[r²SCAN+DMFT at 600 K with a fixed double counting, paramagnetic, with an assumed rate for phonons] MnFe2Ga3 (Cmmm): electrical resistivity ρ of the paramagnetic phase at 600 K from DMFT = 159 μΩ·cm